DFT results

Task: estimate the r2SCAN with the coupling to phonons result for Ca3InN [Pm-3m].
Answer: electronic heat capacity coefficient γ_el (r2SCAN functional) 8.69 mJ/(mol K²)

Q: What does r2SCAN with the coupling to phonons give for orthorhombic TiGeSi [Cmcm]?
A: The electronic heat capacity coefficient γ_el (r2SCAN functional) is 1.96 mJ/(mol K²).